transition-state theory on optB88-vdW//r2SCAN+rVV10 gives (cyclopentadienyl)tris(dimethylamido)hafnium adsorbed on (-111) facet of monoclinic HfO2 bearing 2.3 terminal and 6.9 bridging chlorine atoms per square nanometer (1.31 nm² surface unit cell) (remark: not checked against measurements; includes the strain of a crowded layer) an activation energy of non-dissociative desorption at 250 °C (Arrhenius) of 0.83 eV, a log10 of the rate coefficient for molecular desorption in s⁻¹ at 150 °C of 9.0, a log10 of the rate coefficient for molecular desorption in s⁻¹ at 250 °C of 10.9, a log10 of the rate coefficient for molecular desorption in s⁻¹ at 350 °C of 12.2 and a log10 of the rate coefficient for molecular desorption in s⁻¹ at 450 °C of 13.1.
transition-state theory on optB88-vdW//r2SCAN+rVV10 predicts that (1,3-cyclohexadiene)(p-cymene)ruthenium adsorbed on a full inhibitor layer of acetic acid (bound by AcOH → C2H3O2* + ½ H2; 5.6 per nm²), less one molecule per cell, on bare TiN(100) (1.78 nm² cell) (remark: not checked against measurements; with estimated vibrations) has an activation energy of non-dissociative desorption at 250 °C (Arrhenius) of 1.15 eV, a log10 of the rate coefficient for molecular desorption in s⁻¹ at 150 °C of 5.2, a log10 of the rate coefficient for molecular desorption in s⁻¹ at 250 °C of 7.8 and a log10 of the rate coefficient for molecular desorption in s⁻¹ at 350 °C of 9.6.
transition-state theory on optB88-vdW//r2SCAN+rVV10 gives WF6 adsorbed on a full inhibitor layer of butanethiol (bound by BuSH → C4H9S* + ½ H2; 6.1 per nm²) on bare W(110) (1.48 nm² cell) (remark: not checked against measurements; the adsorbed precursor is ionized, so this holds only at about one per cell; with estimated vibrations) an activation energy of non-dissociative desorption at 400 °C (Arrhenius) of 0.79 eV, a log10 of the rate coefficient for molecular desorption in s⁻¹ at 250 °C of 7.8, a log10 of the rate coefficient for molecular desorption in s⁻¹ at 400 °C of 9.6 and a log10 of the rate coefficient for molecular desorption in s⁻¹ at 550 °C of 10.6.
transition-state theory on HSE06-D3(BJ)//r2SCAN+rVV10 gives bis(ethylbenzene)molybdenum adsorbed on dried non-crystalline SiO2 featuring exposed, strained Si sites and free OH groups at an areal density of 1.4 nm⁻² (1.45 nm² surface unit cell) (remark: not checked against measurements; one patch of a glass that a learned potential made; the slab has a lower form) an activation energy of non-dissociative desorption at 250 °C (Arrhenius) of 0.96 eV, a log10 of the rate coefficient for molecular desorption in s⁻¹ at 150 °C of 7.5, a log10 of the rate coefficient for molecular desorption in s⁻¹ at 250 °C of 9.7, a log10 of the rate coefficient for molecular desorption in s⁻¹ at 350 °C of 11.2 and a log10 of the rate coefficient for molecular desorption in s⁻¹ at 450 °C of 12.3.
transition-state theory on rev-vdW-DF2//r2SCAN+rVV10 predicts that bis(ethylcyclopentadienyl)ruthenium adsorbed on a full inhibitor layer of imidazole (bound by imidazole → C3H3N2* + ½ H2; 4.4 per nm²), less one molecule per cell, on Ru(0001) (clean surface) (1.57 nm² surface unit cell) (remark: not checked against measurements; with estimated vibrations) has an activation energy of non-dissociative desorption at 250 °C (Arrhenius) of 0.68 eV, a log10 of the rate coefficient for molecular desorption in s⁻¹ at 150 °C of 10.1, a log10 of the rate coefficient for molecular desorption in s⁻¹ at 250 °C of 11.7 and a log10 of the rate coefficient for molecular desorption in s⁻¹ at 350 °C of 12.7.
transition-state theory on r2SCAN+rVV10 gives tetrakis(tert-butoxo)hafnium adsorbed on amorphous Si3N4 slab terminated by F (4.3 per nm²) and NH (4.3 per nm²) (1.16 nm² surface unit cell) (remark: not checked against measurements; crowded by its periodic images; one patch of a glass that a learned potential made; the slab has a lower form) an activation energy of non-dissociative desorption at 250 °C (Arrhenius) of 1.15 eV, a log10 of the frequency factor for molecular desorption in s⁻¹ at 250 °C of 20.6, a log10 of the rate coefficient for molecular desorption in s⁻¹ at 150 °C of 6.9, a log10 of the rate coefficient for molecular desorption in s⁻¹ at 250 °C of 9.5, a log10 of the rate coefficient for molecular desorption in s⁻¹ at 350 °C of 11.3 and a log10 of the rate coefficient for molecular desorption in s⁻¹ at 450 °C of 12.6.
transition-state theory on optB88-vdW//r2SCAN+rVV10 predicts that Mo(CO)6 adsorbed on a full inhibitor layer of diethyl sulfide (bound by Et2S → C2H5S* + C2H5*; 2.6 per nm²) on bare Mo(110) (1.54 nm² cell) (remark: not checked against measurements; with estimated vibrations) has an activation energy of non-dissociative desorption at 250 °C (Arrhenius) of 0.55 eV, a log10 of the rate coefficient for molecular desorption in s⁻¹ at 150 °C of 9.9, a log10 of the rate coefficient for molecular desorption in s⁻¹ at 250 °C of 11.2 and a log10 of the rate coefficient for molecular desorption in s⁻¹ at 350 °C of 12.0.